First-principles data

Ba2Co2As2N (space group No. 2) by r2SCAN -> mean Bader charge (Ba) 1.31 e, mean Bader charge (Co) 0.40 e, mean Bader charge (As) -1.03 e, mean Bader charge (N) -1.36 e
Pa2AsN2 (space group No. 164) by r2SCAN -> mean Bader charge (Pa) 2.30 e, mean Bader charge (As) -1.38 e, mean Bader charge (N) -1.60 e
calcium rhodium gallium silicide Ca2Rh3GaSi4 (space group No. 115) by r2SCAN -> mean Bader charge (Ca) 1.40 e, mean Bader charge (Rh) -1.36 e, mean Bader charge (Ga) 0.13 e, mean Bader charge (Si) 0.28 e
lanthanum rhodium aluminum silicide La2Rh4AlSi3 (space group No. 115) by r2SCAN -> mean Bader charge (La) 1.57 e, mean Bader charge (Rh) -1.39 e, mean Bader charge (Al) 1.70 e, mean Bader charge (Si) 0.24 e
bismuth tin sulfide BiSn2S4 (space group No. 166) by r²SCAN+rVV10 -> mean Bader charge (Bi) 1.25 e, mean Bader charge (Sn) 1.16 e, mean Bader charge (S) -0.89 e
intermetallic FeRh2 (space group No. 8) by r2SCAN -> mean Bader charge (Fe) 0.58 e, mean Bader charge (Rh) -0.29 e
Zr2Ir3Al (space group P63/mmc) by r2SCAN -> mean Bader charge (Zr) 1.68 e, mean Bader charge (Ir) -1.79 e, mean Bader charge (Al) 2.02 e
La (space group No. 166) by r2SCAN -> mean Bader charge (La) 0.00 e
rubidium scandium uranium telluride Rb4Sc3UTe8 (space group No. 166) by r²SCAN+rVV10 -> mean Bader charge (Rb) 0.77 e, mean Bader charge (Sc) 1.72 e, mean Bader charge (U) 1.71 e, mean Bader charge (Te) -1.24 e
C9H7FN2O (space group No. 19) by r²SCAN+rVV10 -> mean Bader charge (C) 0.22 e, mean Bader charge (H) 0.23 e, mean Bader charge (O) -1.22 e, mean Bader charge (N) -0.81 e, mean Bader charge (F) -0.70 e
cesium magnesium gallium fluoride CsMgGaF6 (space group No. 74) by r2SCAN -> mean Bader charge (Cs) 0.95 e, mean Bader charge (Mg) 1.80 e, mean Bader charge (Ga) 2.22 e, mean Bader charge (F) -0.83 e
magnesium hafnium vanadium oxide Mg2HfVO6 (space group No. 1) by r²SCAN+U -> mean Bader charge (Mg) 1.76 e, mean Bader charge (Hf) 2.67 e, mean Bader charge (V) 2.24 e, mean Bader charge (O) -1.40 e
ordered LaNi2Sb1.5As0.5 (space group No. 115) by r2SCAN -> mean Bader charge (La) 1.55 e, mean Bader charge (Ni) -0.34 e, mean Bader charge (Sb) -0.39 e, mean Bader charge (As) -0.57 e
manganese ruthenium silicide MnRu3Si2 (space group No. 123) by r2SCAN -> mean Bader charge (Mn) 0.72 e, mean Bader charge (Ru) -0.79 e, mean Bader charge (Si) 0.83 e
ZrTiCo2 (space group Fm-3m) by r2SCAN -> mean Bader charge (Zr) 1.39 e, mean Bader charge (Ti) 1.28 e, mean Bader charge (Co) -1.33 e
cesium sodium bismuth bromide CsNa2BiBr6 (space group No. 146) by r²SCAN+rVV10 -> mean Bader charge (Cs) 0.86 e, mean Bader charge (Na) 0.87 e, mean Bader charge (Bi) 1.53 e, mean Bader charge (Br) -0.69 e
ordered Zr2In0.5Ga0.5 (space group No. 124) by r2SCAN -> mean Bader charge (Zr) 0.76 e, mean Bader charge (In) -1.39 e, mean Bader charge (Ga) -1.64 e
Li3BN2 (space group P21/c) by r2SCAN -> mean Bader charge (Li) 0.88 e, mean Bader charge (B) 2.09 e, mean Bader charge (N) -2.36 e
V2WMn (space group P4/mmm) by r2SCAN -> mean Bader charge (V) 0.67 e, mean Bader charge (W) -0.87 e, mean Bader charge (Mn) -0.46 e
intermetallic Mg6Ga5Sn (space group No. 65) by r2SCAN -> mean Bader charge (Mg) 1.51 e, mean Bader charge (Ga) -1.48 e, mean Bader charge (Sn) -1.69 e
calcium silver aluminum germanide Ca3AgAl3Ge2 (space group No. 189) by r2SCAN -> mean Bader charge (Ca) 1.34 e, mean Bader charge (Ag) -1.85 e, mean Bader charge (Al) 0.67 e, mean Bader charge (Ge) -2.08 e
intermetallic Ca2Ir2Zn3 (space group No. 12) by r2SCAN -> mean Bader charge (Ca) 1.36 e, mean Bader charge (Ir) -1.47 e, mean Bader charge (Zn) 0.07 e
intermetallic NbMn3Pd12 (space group No. 123) by r2SCAN -> mean Bader charge (Nb) 1.55 e, mean Bader charge (Mn) 0.95 e, mean Bader charge (Pd) -0.37 e
francium sodium lanthanum chloride Fr2NaLaCl6 (space group No. 225) by r²SCAN+rVV10 -> mean Bader charge (Fr) 0.89 e, mean Bader charge (Na) 0.88 e, mean Bader charge (La) 2.09 e, mean Bader charge (Cl) -0.79 e